Simulation summary

## Hg1 S3 Se3 Zn5 in #156
PBEsol results
remark: doubtful
mean high-frequency relative permittivity: 7.540
Tr(κL)/3 at room temperature: 3.545 W/m-K
lattice thermal conductivity perpendicular to the c axis at room temperature: 4.600 W/m-K
κL along the c axis at room temperature: 1.436 W/m-K
κl,avg (300 K, no isotope scattering): 3.654 W/m-K
polarization-averaged long-wavelength refractive index: 2.746

## MgSc2HfO6 in R3
r2SCAN+D3(BJ)-ATM results
mean high-frequency relative permittivity: 4.066
polarization-averaged long-wavelength refractive index: 2.016
extraordinary minus ordinary refractive index: -0.062

## Rb2YScSe3S in Pm
PBEsol results
mean high-frequency relative permittivity: 5.997
polarization-averaged long-wavelength refractive index: 2.449

## As1 P1 Rh2 Ti2 in #115
r2SCAN+D3(BJ) results
remark: doubtful
mean high-frequency relative permittivity: 16.44
polarization-averaged long-wavelength refractive index: 4.054

## Lu1 N1 O2 Ti1 in #24
r2SCAN+D3(BJ)-ATM results
mean high-frequency relative permittivity: 7.132
polarization-averaged long-wavelength refractive index: 2.671

## C4 Hf1 Si1 Zr2 in #156, under biaxial strain of +1.5% in the (11-20) plane, other dimensions fixed
PBEsol results
remark: doubtful
mean high-frequency relative permittivity: 15.18
polarization-averaged long-wavelength refractive index: 3.895

## Al1 Cd1 Na1 S1 Se3 Zn1 in #1
r2SCAN results
mean high-frequency relative permittivity: 5.165
polarization-averaged long-wavelength refractive index: 2.273

## Ac1 Cs1 S1 Se1 in #10
r2SCAN results
mean high-frequency relative permittivity: 4.275
polarization-averaged long-wavelength refractive index: 2.068